DFT results

According to r2SCAN+U, ErFe3(BO3)4 (R32) has a G of 62.7 GPa, an elastic modulus (E) of 169 GPa, a Poisson's ratio σ of 0.35, a crystallographic density Dx of 4.77 g cm⁻³, a bulk modulus (K) of 176 GPa and an AU of 1.7.
According to r²SCAN, copper palladium nitride (Pm-3m, cubic) has a G of 65.9 GPa, an elastic modulus (E) of 176 GPa, a Poisson's ratio σ of 0.34, a crystallographic density Dx of 9.10 g cm⁻³, a bulk modulus (K) of 181 GPa and an AU of 0.34.
According to r²SCAN, P2 Si1 Sr1 (I-42d, tetragonal) has a G of 29.4 GPa, an elastic modulus (E) of 76.0 GPa, a Poisson's ratio σ of 0.29, a crystallographic density Dx of 3.21 g cm⁻³, a bulk modulus (K) of 53.2 GPa and an AU of 0.81.
According to r²SCAN, weberite-type Gd3NbO7 (Cmcm, orthorhombic) has a G of 85.5 GPa, an elastic modulus (E) of 215 GPa, a Poisson's ratio σ of 0.26, a crystallographic density Dx of 7.57 g cm⁻³, a bulk modulus (K) of 142 GPa and an AU of 0.23.